Simulation summary

formula & space group & system & observed & theory & remark & surface energy [J/m2] \\
\hline
NbMo & Cmmm & (100) surface, 8.1 Å film & - & PET-MAD-S 1.6 (machine-learned potential) & - & 2.93 \\
Li2HCl & R-3m & (11-20) surface, 5.0 Å film & - & PET-MAD-S 1.6 (machine-learned potential) & - & 0.43 \\
(112̄0)-oriented GaAl₂PAs₂ surface & P3m1 & 7.9 Å thick layer & - & SevenNet-l3i5 (machine-learned potential) & - & 0.69 \\
CsK3Cl4 & R-3m & (11-20) surface, 4.6 Å film & - & PET-OMat-S (machine-learned potential) & - & 0.19 \\
(001)-oriented B20 osmium monosilicide surface & - & 9.6 Å thick layer & - & PET-MAD-S 1.6 (machine-learned potential) & - & 3.13 \\
(110)-oriented Heusler VCo₂Sn surface & - & 4.2 Å thick layer & - & PET-OMat-S (machine-learned potential) & - & 1.32 \\
(001)-oriented rock salt germanium carbide surface & - & 6.5 Å thick layer & - & LDA & doubtful: it includes the strain energy of another functional's geometry & 1.10 \\
TiAlO3 & R3c & (11-20) surface, 7.4 Å film & - & LDA & - & 1.80 \\
(0001)-oriented corundum-type indium sesquioxide surface & R3̄c & 7.4 Å thick layer & - & PBE & - & 0.97 \\
(010)-oriented TiNb₂CN₂ surface & Imm2 & 8.7 Å thick layer & - & PBE & doubtful: it includes the strain energy of another functional's geometry & 1.35 \\
(110)-oriented tantalum monophosphide surface & I4₁md & 8.2 Å thick layer & - & WC & doubtful: it includes the strain energy of another functional's geometry & 2.62 \\
ScTaFe & Fmmm & (110) surface, 6.8 Å film & - & PBEsol & doubtful & 2.39 \\
Sr2NF & R-3m & (11-20) surface, 3.8 Å film & - & PBE & - & 0.67 \\
(010)-oriented HgPb₂Sn surface & Cm & 3.4 Å thick layer & - & PET-OMAD-S (machine-learned potential) & doubtful & 0.42 \\
(101̄0)-oriented CoAg surface & R3̄m & 6.2 Å thick layer & - & EAM (force field) & - & 1.20 \\
(100)-oriented anti-rutile dititanium nitride surface & - & 7.4 Å thick layer & - & SevenNet-0 (machine-learned potential) & - & 2.44 \\
(111)-oriented fcc cobalt metal surface & - & 10.0 Å thick layer & Co (Fm-3m): mean surface energy 1.95 J/m² (solid at melting point) & PBEsol & - & 2.48 \\
(100)-oriented LaRhSi₃ surface & I4mm & 10.6 Å thick layer & - & PBE & doubtful: it includes the strain energy of another functional's geometry & 1.11 \\
Ba2AlSb & Amm2 & (010) surface, 5.2 Å film & - & PBE+D3(BJ) & doubtful: it includes the strain energy of another functional's geometry & 0.71 \\
(112̄0)-oriented CuPt-type Ga₂AsSb surface & - & 4.2 Å thick layer & - & PET-OMAD-S (machine-learned potential) & - & 0.47 \\
(0001)-oriented β-trisilicon tetranitride surface & - & 7.3 Å thick layer & Si3N4 (phase not stated): mean surface energy 1.8 J/m² (clean powder surface) & r2SCAN & doubtful: it includes the strain energy of another functional's geometry & 3.04 \\
(101̄0)-oriented CoPd surface & R3̄m & 3.8 Å thick layer & - & PBEsol & - & 2.11 \\
(010)-oriented TaNbAl₆ surface & C2/m & 5.8 Å thick layer & - & PET-OMat-S (machine-learned potential) & - & 1.94 \\
CrTaN2 & Cm & (010) surface, 4.1 Å film & - & PET-OMat-S (machine-learned potential) & not the ground state & 1.35 \\